| Compound | Case | Method | Remark | Segregation energy referenced to the identical defect in bulk NiAl (negative values favor segregation) [eV] |
|---|---|---|---|---|
| diffusion of the pair of substitutional P and a vacancy on Ni sites along the Σ3 (112)[1-10] symmetric tilt grain boundary in CsCl-type NiAl | - | RPBE | not checked against measurements | -1.05 |
| diffusion of the interstitial C along the coincidence interface of NiAl(110) with Ta-terminated WC-type TaN(0001) | matched at 13:20 surface cells, rotated by 16.1°, TaN strained by 1.5% and -0.6% | RPBE | the same calculation in r2SCAN missed its lab check; an idealized interface | -2.80 |